DFT results

crystal  symmetry  case  theory  reciprocal of the direction-averaged inverse hole effective mass [m₀]
WMo3O12  Pm  +1% biaxial strain in the (001) plane  DFT-LDA  1.717